Simulation summary

| Formula | Symmetry | Case | Theory | Wavenumber of the lowest-lying optical phonon at the Brillouin zone centre (negative if imaginary) [cm⁻¹] |
|---|---|---|---|---|
| In$_{3}$Al$_{2}$P$_{3}$As$_{2}$ | #160 | at 3 GPa | DFT-PBEsol | 33.56 |
| RuNiCu$_{4}$ | #123 | - | SevenNet-l3i5 (machine-learned potential) | 84.12 |
| VCu | P4/mmm | - | DFT (r2SCAN) | 197.8 |
| ordered InSe$_{0.25}$S$_{0.75}$ | #8 | - | HSE06+D3(BJ) | 46.82 |